crystal & system & theory & remark & result \\
\hline
bare Co(0001) & N atom (bonded to 2 C and Si, and to Co of the surface; one of 2 alike) of intact adsorbed SiMe2(NMe2)2, coverage 1.19 per nm² & RPBE ΔSCF on r²SCAN+rVV10 geometries & its lab check passed, but had no case like this; the hole is probably overscreened in this small cell & nitrogen 1s electron binding energy below the Fermi level after calibration against a single experimental peak 399.52 eV \\
β-Si$_{3}$N$_{4}$ (0001) with surface densities of 6.0 nm⁻² for NH$_{2}$ and 6.0 nm⁻² for NH & surface N atom (bonded to 2 H and Si, and to Hf of the adsorbate; 0.1 Å above the adsorbate-free surface's top heavy atom; one of 3 alike) beside the adsorbed product of the step N-HfCl2(NH2)* + NH3 → N-HfCl(NH2)2* + HCl (earlier: HfCl4 binds at N-H and loses Cl as HCl, then NH3 replaces the grafted group's Cl with NH2, releasing HCl), coverage 0.67 × 10¹⁴ cm⁻² & PBEsol ΔSCF on r²SCAN+rVV10 geometries & its lab check passed, but had no case like this; the product may have lower forms & N 1s XPS peak position on a binding-energy scale zeroed at the adsorbate-free surface's vacuum level and calibrated with one measured line 402.11 eV; ΔBE(N 1s) vs. the substrate peak 1.55 eV \\
Ir(111), with a quarter layer of O in fcc hollows (2×2) & N atom (bonded to N, and to Ir of the surface) of intact adsorbed N2O, coverage 0.98 per nm² & r²SCAN ΔSCF on r²SCAN+rVV10 geometries & at best metastable, as a reacted form is lower & nitrogen 1s electron binding energy below the Fermi level after calibration against a single experimental peak 400.69 eV \\
bare Ru(0001) & N atom (in C8H20N2Si; bonded to H, C and Si) of reacted SiH2(NHtBu)2 (split into C8H21N2Si (on Ru) and H (on Ru)), coverage 0.63 per nm² & PBEsol ΔSCF on r²SCAN+rVV10 geometries & its lab check passed, but had no case like this; other products may be lower & nitrogen 1s electron binding energy below the Fermi level after calibration against a single experimental peak 397.91 eV \\